According to r2SCAN+rVV10, HfFe3Ag2As4 (P21/m) has a density of 8.45 g/cm³, an energy above competing phases of 122 meV/atom, a cohesive energy of 4.20 eV/atom and a states at Fermi level of 0.46 per eV per atom.

At the r2SCAN level, Be2PN3 (Cmc21) shows a density of 3.23 g/cm³, an energy above competing phases of -164 meV/atom and a cohesive energy of 5.39 eV/atom.